Simulation summary

## wurtzite InN, point defect Y_In
r²SCAN results
distance between Y and its nearest neighbor N in the 0 charge state: 2.24 Å
displacement of Y from the lattice site in charge state 0: 0.03 Å